Computed values

Calculations on a Co$_{4}$Ga$_{3}$Ge(001) slab [P4/mmm, No. 123] (top layer a half-occupied layer of Ge, then Co) with r2SCAN meta-GGA yield a moment within spheres of topmost atoms (Co) of 0.37 μB. Calculations on a GdReB$_{4}$(041) slab [Pbam, No. 55] (top layer 2 B, then GdReB$_{2}$) with r2SCAN meta-GGA yield a moment within spheres of topmost atoms (Gd) of 6.97 μB.